Computed values

* HfTi4Te10 (C2/m): r2SCAN+rVV10 formation enthalpy -0.85 eV atom⁻¹
* Mg2HgZnS4 (I-42m): r2SCAN formation enthalpy -1.12 eV atom⁻¹
* NiRu3Ga4 (Pmmm): r2SCAN+rVV10 formation enthalpy -0.40 eV atom⁻¹
* Sc3TiN4 (Cmmm): r2SCAN formation enthalpy -2.12 eV atom⁻¹
* Y5BSe4 (I4/m): r2SCAN formation enthalpy -1.78 eV atom⁻¹
* ZnGe(PO4)2 (C2/m): r2SCAN+rVV10 formation enthalpy -2.17 eV atom⁻¹
* PdAg2 (P4/mmm): r2SCAN+rVV10 formation enthalpy -0.05 eV atom⁻¹
* MgZn9Al2 (I41/amd): r2SCAN formation enthalpy 0.04 eV atom⁻¹
* YNiSb (F-43m): r2SCAN formation enthalpy -0.99 eV atom⁻¹
* Ba5Bi2O2 (P4/mmm): r2SCAN formation enthalpy -1.90 eV atom⁻¹
* Pr2GeAs (Cmcm): vdW-DF-cx formation enthalpy -1.21 eV atom⁻¹
* SrRh3As2 (C2/m): r2SCAN formation enthalpy -0.78 eV atom⁻¹
* Dy2O2(CO3) (Cmcm): r2SCAN formation enthalpy -3.09 eV atom⁻¹
* Dy3Se2 (R-3m): r2SCAN+rVV10 formation enthalpy -1.64 eV atom⁻¹
* CaCu2S2 (P-3m1): r2SCAN+rVV10 formation enthalpy -1.11 eV atom⁻¹
* Hf2ZnSb3 (P-4m2): r2SCAN formation enthalpy -0.45 eV atom⁻¹